First-principles data

According to DFT-r2SCAN, hexagonal ZnO (P63mc) with Lu substituting for 6.25% of the Zn atoms (2.6×10²¹ cm⁻³) (neutral dopants in a periodic supercell, lattice constants fixed at the undoped r2SCAN values, 3m site symmetry) (remark: not checked against measurements) has a mean nearest-neighbor distance of Lu of 2.059 Å, a shortest nearest-neighbor distance of Lu of 2.054 Å, a longest nearest-neighbor distance of Lu of 2.073 Å, a displacement of Lu from the lattice site of 0.05 Å and a mean nearest-neighbor distance of the replaced atom in the undoped host of 1.973 Å.